near-interface O vacancy with 2 incorporated H atoms in an amorphous Al2O3/bixbyite In2O3(001) stack, 5.2 Å into the amorphous Al2O3 from interface 1 by DFT-HSE06 (remark: one site in one model; a nearby site is lower; a lower state of another sort isn't counted; a lower structure may be missing; the passivant doesn't stay bonded at the defect; binding against interstitial H probably comes from the glass's unlike sites, not an attraction; includes a wider rearrangement of the stack; not checked against measurements) -> binding energy (positive if bound) relative to 2 separate atoms of interstitial H 4.9 Å into the amorphous Al2O3 (Fermi level at mid-gap of bixbyite In2O3) 0.86 eV